| formula | symmetry | case | method | remark | result |
|---|---|---|---|---|---|
| trigonal InGa5P3As3 | P3m1 | - | DFT-LDA | doubtful: the gap is so narrow that the bands may be inverted | harmonic mean of the directional hole effective masses 0.055 m₀ |
| monoclinic LaCuS2 | P2_1/c | - | GGA-PBE | - | harmonic mean of the directional hole effective masses 0.503 m₀ |
| monoclinic Ge2SSe | P2_1/m | +1.2% biaxial strain in the (001) plane | rev-vdW-DF2 | - | harmonic mean of the directional hole effective masses 0.629 m₀; E(ε) − E(0) 1.684 meV per atom; half-trace of the in-plane stress tensor (compression negative) 1.081 GPa |
| orthorhombic Al4P3As | Amm2 | +1.2% uniaxial strain along [010] | DFT-LDA | - | harmonic mean of the directional hole effective masses 0.317 m₀ |
| tetragonal GeSi11 | P-4m2 | - | GGA-PBE | - | harmonic mean of the directional hole effective masses 0.209 m₀ |
| trigonal ZrSi3O8 | P3 | at 1.5 GPa | GGA-PBEsol | doubtful | harmonic mean of the directional hole effective masses 2.428 m₀ |
| orthorhombic Pb2ScNbO6 | Amm2 | +1.5% uniaxial strain along [100], other dimensions held | GGA-PBEsol | - | harmonic mean of the directional hole effective masses 0.597 m₀; E(ε) − E(0) 1.821 meV per atom; σ_uniaxial (tensile > 0) 3.239 GPa |
| rhombohedral Mg2TiSnO6 | R3 | -3.6% biaxial strain in the (10-10) plane, other dimensions held | GGA-PBEsol | - | harmonic mean of the directional hole effective masses 1.737 m₀; E(ε) − E(0) 35.26 meV per atom; half-trace of the in-plane stress tensor (compression negative) -15.26 GPa |
| V2MoO8 | - | sheet, +0.5% uniaxial strain along a shortest lattice vector | GGA-PBE | - | harmonic mean of the directional hole effective masses 5.696 m₀; E(ε) − E(0) 0.120 meV per atom; σ_2D (uniaxial, tensile positive) 0.267 N/m |
| RbPb2O6I | Fm-3m | - | GGA-PBE | doubtful | harmonic mean of the directional hole effective masses 2.898 m₀ |
| orthorhombic Ge2ZrTiO6 | Amm2 | - | SCAN | - | harmonic mean of the directional hole effective masses 0.778 m₀ |
| t-HfO2 | - | -1.5% biaxial strain in the (001) plane | GGA-PBEsol | doubtful | harmonic mean of the directional hole effective masses 1.162 m₀ |